Q: What does r²SCAN shifted to the HSE06 gap give for cerium plutonium sulfide (Ce₄PuS₁₀) (I4/m)?
A: The refractive index at long wavelengths is 3.23, the electronic permittivity is 10.4, the refractive index at 589 nm is 4.95, the birefringence at long wavelengths is 0.023, the birefringence at 589 nm is 0.095 and the onset of direct absorption at 1 per μm is 1.74 eV.

Task: estimate the r2SCAN result for Sc₄SbN₃ (P6₃/mmc).
Answer: wavelength (dip in reflectance) 430 nm and reflectance (dip in reflectance) 20 %

Q: What does r²SCAN+rVV10 give for CuSeO₄·5H₂O (P-1)?
A: The bulk modulus is 38 GPa.

Q: What does HSE06 give for calcium actinium ruthenium oxide (Ca₂AcRuO₆) (Pc)?
A: The calculated band gap is 2.86 eV.